Simulation summary

## KBiSTe in R3m, rhombohedral
RPA@r2SCAN results
formation enthalpy: -0.82 eV per atom

## Sr₂IrRuFe₂Si₄ in C222, orthorhombic
MACE-MPA-0 (machine-learned potential) results
formation enthalpy: -0.56 eV per atom

## Pd-Cu-Ga compound PdCuGa₂ in P4/mmm, tetragonal
RPA@r2SCAN results
formation enthalpy: -0.35 eV per atom

## Sr-Zn-Ga compound SrZn₃Ga in I4mm, tetragonal
hybrid DFT (HSE06) results
remark: doubtful: it includes the strain energy of another functional's geometry
formation enthalpy: -0.27 eV per atom

## MgCuP in P63mc
DFT (r2SCAN) results
formation enthalpy: -0.46 eV per atom

## HfZr2MoN4 in P3m1
rev-vdW-DF2 results
formation enthalpy: -1.54 eV per atom

## TiV3CN3 in Pm-3m
DFT (LDA) results
formation enthalpy: -1.37 eV per atom

## SrAu2In5 in C2/m
MACE-MPA-0 (machine-learned potential) results
formation enthalpy: -0.35 eV per atom

## Ga₃B₂P₅ in Imm2, orthorhombic
r2SCAN+rVV10 results
formation enthalpy: -0.34 eV per atom

## CaCu2In in P4/mmm
vdW-DF-cx results
formation enthalpy: 0.00 eV per atom

## Zn2CdS2Se in Cmc21
hybrid DFT (HSE06) results
formation enthalpy: -0.88 eV per atom

## Ti2Ru5Ir in Amm2
r2SCAN+D3(BJ)-ATM results
formation enthalpy: -0.32 eV per atom